{"formula": "LuBiSe₂", "sg": "R3̄m", "xc": "r2SCAN+rVV10", "plasma frequency along the b axis [eV]": 4.67, "plasma frequency along the c axis [eV]": 0.62, "maximum plasma frequency over all directions [eV]": 4.67}
{"formula": "Mg₂SbN", "sg": "P2/m", "xc": "r2SCAN meta-GGA", "plasma frequency along the b axis [eV]": 7.41, "plasma frequency along the c axis [eV]": 2.86}
{"formula": "YBiSe₂", "sg": "R3̄m", "xc": "r2SCAN+rVV10", "plasma frequency along the b axis [eV]": 4.40, "plasma frequency along the c axis [eV]": 0.52, "maximum plasma frequency over all directions [eV]": 4.40}